{"formula": "Al2Te2Se", "sg": "Cc, no. 9", "xc": "HSE06 hybrid DFT", "calculated band gap E_g [eV]": 2.16}
{"formula": "Ca2Ge3O8", "sg": "C2/m, no. 12", "xc": "HSE06 hybrid DFT", "calculated band gap E_g [eV]": 5.09}
{"formula": "cesium sulfide (Cs2S)", "sg": "P6_3/mmc, no. 194", "xc": "HSE06+D3", "calculated band gap E_g [eV]": 3.01}
{"formula": "CuGe", "sg": "P2_13, no. 198", "xc": "r2SCAN meta-GGA", "calculated band gap E_g [eV]": 0.00}
{"formula": "Y4C7", "sg": "P21/c", "xc": "r2SCAN+rVV10", "calculated band gap E_g [eV]": 0.00}
{"formula": "LaSrAsS", "sg": "R3m, no. 160", "xc": "HSE06 hybrid DFT", "calculated band gap E_g [eV]": 1.26}
{"formula": "TaZr3Ca23RbO32", "sg": "Fmm2, no. 42", "xc": "r2SCAN0", "calculated band gap E_g [eV]": 6.73}
{"formula": "In2GeI8", "sg": "C2/m", "xc": "G0W0 with spin-orbit coupling", "calculated band gap E_g [eV]": 2.86}